First-principles data

formula	space group	system	method	remark	result
S at the coincidence interface of Ru(0001) with two sheets of graphene	-	one solute atom per 0.82 nm², matched at 13:16 surface cells, rotated by 13.9°, graphene strained by -1% and -1%	RPBE+D4	the same calculation in r2SCAN missed its lab check; an idealized interface, with no sites tried inside the graphene; its dispersion energy is unsure; its electronic state is unsure	Rice-Wang change in work of separation per solute atom, solute on the Ru fracture surface (negative if embrittling) -1.85 eV
amorphous mixed oxide of indium, gallium and zinc in the atomic proportions 1:2:1	-	O atom (bonded to 1 In, 1 Ga and 1 Zn at 1.89 to 2.05 Å), non-defective cell, melt-quench realization 7	r²SCAN with semicore states	such values missed their lab check; a learned potential made the glass	oxygen-17 quadrupolar coupling C_Q 5.07 MHz
dissociation of Al(CH3CH(CH2)CH3)(CH2CHCH2)* into Al(CH2CHCH2)* and CH3CH(CH2)CH3* on Al-terminated NiAl(100)	-	-	optB88-vdW//rev-vdW-DF2	the same calculation in rev-vdW-DF2 missed its lab check	reaction barrier measured from the adsorbed reactant 1.04 eV
α-Al2O3	R-3c	Ga–Zr defect pair (Ga_Al–Zr_Al), charge 0, spin 1/2, about C1 symmetry, nucleus: O with 3 Al at 1.80 to 1.96 Å and 1 Zr at 2.07 Å, 2.07 Å from the atom with the most spin	DD-PBE0 on HSE06 geometries	this charge is never the stable one	isotropic ¹⁷O hyperfine constant A_iso -0.99 MHz; ¹⁷O dipolar hyperfine coupling T (A∥ = a_iso + 2T) -6.16 MHz; nuclear quadrupole coupling constant of ¹⁷O 2.33 MHz; site spin magnetisation (Voronoi-cell integration) 0.066 electrons
gaseous YF3	-	name: yttrium trifluoride	binary-encounter-Bethe (BEB) theory on G0W0 levels//ωB97X-D3(BJ)	not checked against measurements	total electron-impact ionization cross section at 15 eV 0.216 Å²; total electron-impact ionization cross section at 20 eV 1.66 Å²; total electron-impact ionization cross section at 30 eV 3.79 Å²; total electron-impact ionization cross section at 50 eV 6.15 Å²; total electron-impact ionization cross section at 70 eV 7.19 Å²; total electron-impact ionization cross section at 100 eV 7.64 Å²
the reaction N2* → 2 N* on Pt(111)	-	-	harmonic transition-state theory on RPBE//rev-vdW-DF2	-	common logarithm of the rate constant of the back reaction in s⁻¹ per site, at 300 °C and unit coverages -7.1; log10 of the fraction of gas-phase collisions with the surface that lead to reaction at 300 °C -35.4
monoclinic ZrO2	P2_1/c	Co substituting for Zr, +2 charge state, S = 5/2, symmetry close to C1	DD-PBE0 on HSE06 geometries	a lower, rearranged state exists; the ground state is unsure	total spin population on the Co atoms 2.48 electrons; total spin population on the O atoms 2.56 electrons; total spin population on the Zr atoms -0.04 electrons
gaseous Hf(OH)2F2	-	-	ωB97X-D3(BJ)	-	dipole moment 3.29 D